First-principles data

Within r2SCAN+rVV10, V_O near the a-Al₂O₃/1L-MoS₂ interface (distance to interface 1 = 1.5 Å, in a-Al₂O₃, Al coordination number 3) (remark: one site in one model; one charge is only metastable; includes a wider rearrangement of the stack; not converged with the cell's size; a charge may be bound only by the small cell; a lower structure may be missing; the same calculation in HSE06 missed its lab check) is found to have a transition level above valence band of monolayer MoS2 (+2/+1) of 3.16 eV.